DFT results

[r²SCAN+rVV10] (11-20)-oriented Co2 Ni4 Pd1 surface (R-3m, No. 166), film thickness 3.8 Å: N(E) within ~0.2 eV of EF = 1.004 states/eV per atom, spin polarisation near the Fermi level = -66.66 %, largest single-site spin moment (m_max) = 2.158 μ_B
[DFT-r2SCAN] Cd1 Ga2 Hf1 (C2/m, No. 12): mean atomic volume = 17.9 Å^3/atom
[DFT-PBEsol] CsH2I (Pmmn), (010) surface, 11.1 Å film: ionization potential = 5.15 eV
[SevenNet-0 (machine-learned potential)] KIrF6 (R-3m) (remark: without LO-TO splitting): top zone-centre optical mode = 608 cm⁻¹